Pd5Ni3Se8 [C2/m, #12]
functional: DFT-r2SCAN
ΔEf: -0.3 eV/atom

IrMnCaGe2 (100) [I-4m2, #119], 4.0 Å thin film
functional: rVV10
net magnetization: 0.8 Bohr magnetons per atom

NbHf4C2N3 [I4mm, #107]
functional: DFT-PBEsol
ΔEf: -1.5 eV/atom

ordered AlP0.25As0.75 [R3m, #160]
functional: DFT-r2SCAN
a: 3.977 Å
cell length c: 38.97 Å

Pd3La3Ge (010) [Imm2, #44], 10.8 Å thin film
functional: SOGGA
density of states N(E) averaged over approximately EF ± 0.2 eV: 0.680 states/eV per atom

IrTaO4 (100) [C2/m, #12], 11.9 Å thin film
functional: r²SCAN+D3(BJ)-ATM
surface energy σ: 1.7 J/m^2

Cu2ErSi2 (100) [I4/mmm, #139], 3.9 Å thin film
functional: DFT-PBEsol
work function: 4.1 eV

AuMgBa [P-6m2, #187], La at the Ba position, substituted fraction x = 1/8
functional: DFT-r2SCAN
density of states N(E) averaged over approximately EF ± 0.4 eV: 0.747 states/eV per atom